Within HSE06 on r2SCAN geometries, a Zn atom (bonded to 4 O; 3.93 Å from the defect) at an O vacancy holding one H (charge +1; as H on metal; the missing O was bonded to 3 Ga and 1 Zn; nearest metals Ga at 1.8 Å, Ga at 2.2 Å, Ga at 2.3 Å, Zn at 2.3 Å and Ga at 2.9 Å) in amorphous In-Ga-Zn-O (In:Ga:Zn = 1:3:2) (remark: such values missed their lab check; a learned potential made the glass) is found to have a ⁶⁷Zn quadrupolar coupling constant C_Q of 24.5 MHz.
Within RPBE//rev-vdW-DF2, dissociation of adsorbed MoO(acac) into adsorbed MoO and adsorbed acetylacetonate on the (321) surface of Mo (acac: acetylacetonate) (remark: this method puts whole depositions too far uphill) is found to have a surface reaction energy ΔE, each adsorbate in its own cell of -0.06 eV.